* Se2Br (space group C2/m): r2SCAN+D3(BJ) atomic volume 28.0 A^3/atom
* NbCuNi6 (space group No. 65), 2 GPa: PET-OMat-S (machine-learned potential) min. optical phonon freq. at Γ (imag. as negative) 95.56 cm-1
* BeInAlS4 (space group No. 82): DFT-PBEsol (remark: doubtful) orientationally averaged effective hole mass (harmonic average) 0.585 m_e
* HfPd3 (space group No. 221): PET-OMat-S (machine-learned potential) min. optical phonon freq. at Γ (imag. as negative) 109.4 cm-1
* AlBiSe (space group No. 11), ε_[010] = -2.4%, uniaxial: r2SCAN+D3(BJ) length of lattice vector a 6.308 Å, b-axis lattice constant 3.884 Å, unit-cell parameter c 7.538 Å, theoretical density 5.898 g/cm³, mean nearest-neighbour distance 2.544 Å, minimum distance from Se to its nearest neighbors 2.456 Å
* Pd5In (space group No. 65): DFT-PBEsol min. optical phonon freq. at Γ (imag. as negative) 117.4 cm-1
* Ti5Pd3 (space group No. 123): DFT-PBEsol bulk elastic modulus 159 GPa
* Ba2SrCaSe4 (space group No. 10): SevenNet-l3i5 (machine-learned potential) formation energy per atom -2.03 eV atom⁻¹
* CoNbO3 (space group R-3): PET-OMat-S (machine-learned potential) (remark: not the ground state) atomic volume 11.6 A^3/atom
* NaScTe2 (space group No. 164): DFT-PBEsol elastic modulus C13 19.14 GPa, elastic modulus C33 57.29 GPa, elastic modulus C44 20.23 GPa, Voigt-Reuss-Hill Poisson ratio ν_VRH 0.250, polycrystalline longitudinal sound velocity 3.657 km s⁻¹, polycrystalline shear wave velocity 2.110 km s⁻¹
* Pb6SiO8 (space group F-43m): DFT-PBEsol orientationally averaged effective hole mass (harmonic average) 2.088 m_e, arithmetic mean of the Voigt and Reuss shear moduli 21.26 GPa, E_VRH 53.25 GPa, elastic modulus C11 55.70 GPa, elastic modulus C12 25.90 GPa
* Ru2AlP (space group No. 123): PET-MAD-S 1.6 (machine-learned potential) min. optical phonon freq. at Γ (imag. as negative) 114.5 cm-1
* Ba3La2Y2O9 (space group R3): MACE-MPA-0 (machine-learned potential) atomic volume 18.9 A^3/atom
* MnRuPtAl (space group No. 216): PBEsol+DMFT largest long-lived d-shell local moment in the paramagnetic state 3.675 μB, largest instantaneous d-shell magnetic moment 3.820 μB
* TiRhCuSn (space group No. 216): DFT (LDA) (remark: doubtful: the gap is so narrow that the bands may be crossed or inverted) calculated bandgap energy 0.03 eV
* RbTaOI2Br2 (space group No. 5): rVV10 m_e* 1.03 m_e
* VPd2 (space group Cmcm): v2-sregTM total magnetic moment per atom 0.23 μB per atom
* In2Ga5P7 (space group No. 160): DFT-PBEsol (remark: doubtful) ε(0) 13.3
* Al4NP2As (space group No. 6): DFT (r2SCAN) (remark: without LO-TO splitting) highest phonon wavenumber at q = 0 (without LO–TO splitting) 623 cm-1
* HfS3 (hafnium trisulphide) (space group No. 11), ε_[100] = +3%, uniaxial: HSE06+D3 atomic volume 21.0 A^3/atom
* η-AuSn4 (space group No. 68), ε_[100] = +0.8%, uniaxial: optB88-vdW electronic DOS in a window of about ±0.2 eV centered on the Fermi energy 0.449 states/eV per atom
* BaAuSi2P3 (space group No. 11): DFT-PBEsol atomic volume 22.5 A^3/atom
* CaCuBiTe3 (space group No. 11): DFT-PBEsol (remark: doubtful) ε(0) 35.9
* Li5PTe (space group No. 123): DFT-PBEsol formation energy per atom -0.77 eV atom⁻¹